Calculations on diffusion of Sc along the coincidence interface between Rh(111) and Ti-terminated TiN(111) (matched at 16:13 surface cells, rotated by 13.9°, TiN strained by -0.4% and -0.4%) with RPBE (remark: the same calculation in r2SCAN missed its lab check; an idealized interface; metastable, as the host can rebuild around the defect) yield a relative stability of the Sc_Rh–V_Rh pair (energy above the most stable Sc state there) of 1.22 eV.